With DFT (LDA), we obtain for La3 Sn3 Y2 (P63/mcm, No. 193) a density of states N(E) averaged over approximately E_F ± 0.4 eV of 0.958 states/eV per atom.
With DFT-r2SCAN, we obtain for the point defect As_{Si} (3-fold site) in Hf2 Ni2 Si3 (P21/m, No. 11) (1/12 substitution) a density of states N(E) averaged over approximately E_F ± 0.4 eV of 0.396 states/eV per atom.